[r2SCAN] Cu2MgSnSe4 (P-42m): reflection dip wavelength λ_dip = 520 nm, reflectivity at the dip = 22 %
[r2SCAN] YbOs2P2 (#139): reflection dip wavelength λ_dip = 580 nm, reflectivity at the dip = 38 %
[r²SCAN+rVV10] Pt2SbTe2 (P63/mmc): reflection dip wavelength λ_dip = 610 nm, reflectivity at the dip = 51 %
[r2SCAN] Ba3Rh4Ga4 (#217): reflection dip wavelength λ_dip = 520 nm, reflectivity at the dip = 37 %
[r2SCAN] ZrTiRh6 (P63/mmc): reflection dip wavelength λ_dip = 670 nm, reflectivity at the dip = 57 %
[r2SCAN] ThCo2Ge2 (I4/mmm): reflection dip wavelength λ_dip = 720 nm, reflectivity at the dip = 38 %
[r2SCAN] La6RuGa2 (#189): reflection dip wavelength λ_dip = 650 nm, reflectivity at the dip = 56 %
[r2SCAN] BaPd3Sn2 (P6mm): reflection dip wavelength λ_dip = 720 nm, reflectivity at the dip = 45 %
[r2SCAN] LaZnTl (#194): reflection dip wavelength λ_dip = 400 nm, reflectivity at the dip = 39 %
[r2SCAN] Hf4SiC2P (#187): reflection dip wavelength λ_dip = 400 nm, reflectivity at the dip = 41 %
[r²SCAN+U] AgMn2Cl6 (#162): reflection dip wavelength λ_dip = 740 nm, reflectivity at the dip = 2 %
[r2SCAN] CaSc4Cu5 (P4/mmm): reflection dip wavelength λ_dip = 480 nm, reflectivity at the dip = 29 %
[r2SCAN] Ca5Hg3 (#140): reflection dip wavelength λ_dip = 740 nm, reflectivity at the dip = 69 %
[r2SCAN] Y8P4Se3 (C2/m): reflection dip wavelength λ_dip = 600 nm, reflectivity at the dip = 18 %
[r2SCAN] SrGa2Al6 (#123): reflection dip wavelength λ_dip = 710 nm, reflectivity at the dip = 71 %
[r2SCAN] LaMgPd4 (F-43m): reflection dip wavelength λ_dip = 660 nm, reflectivity at the dip = 52 %
[r2SCAN] DyIr3B2 (P6/mmm): reflection dip wavelength λ_dip = 690 nm, reflectivity at the dip = 51 %
[r2SCAN] CaSc2Pd2 (#127): reflection dip wavelength λ_dip = 410 nm, reflectivity at the dip = 33 %
[r2SCAN] NbCoSi (P4/nmm): reflection dip wavelength λ_dip = 420 nm, reflectivity at the dip = 48 %
[r2SCAN] Sc4SiSe2S (#10): reflection dip wavelength λ_dip = 700 nm, reflectivity at the dip = 33 %
[r2SCAN] Li7Sn3 (#11): reflection dip wavelength λ_dip = 700 nm, reflectivity at the dip = 42 %
[r2SCAN] Ca2Pd4Ge3Bi (#115): reflection dip wavelength λ_dip = 420 nm, reflectivity at the dip = 27 %
[r²SCAN+rVV10] Ca2AgSb (#123): reflection dip wavelength λ_dip = 530 nm, reflectivity at the dip = 39 %
[r2SCAN] LaNiPdSi2 (I-4m2): reflection dip wavelength λ_dip = 590 nm, reflectivity at the dip = 38 %
[r2SCAN] EuCoOSe (#186): reflection dip wavelength λ_dip = 580 nm, reflectivity at the dip = 13 %
[r2SCAN] Sc2Pt9Au (#123): reflection dip wavelength λ_dip = 700 nm, reflectivity at the dip = 53 %
[r2SCAN] Sr2AgSn3 (#8): reflection dip wavelength λ_dip = 600 nm, reflectivity at the dip = 53 %
[r2SCAN] LaY2Pd (#123): reflection dip wavelength λ_dip = 540 nm, reflectivity at the dip = 55 %
[r2SCAN] Sc5PTe4 (#166): reflection dip wavelength λ_dip = 670 nm, reflectivity at the dip = 18 %
[r2SCAN] Sc4Ru3Al (#166): reflection dip wavelength λ_dip = 440 nm, reflectivity at the dip = 41 %
[r2SCAN] Ag2Au9Zn (#123): reflection dip wavelength λ_dip = 450 nm, reflectivity at the dip = 42 %
[r2SCAN] LiMnNiGe (#216): reflection dip wavelength λ_dip = 450 nm, reflectivity at the dip = 41 %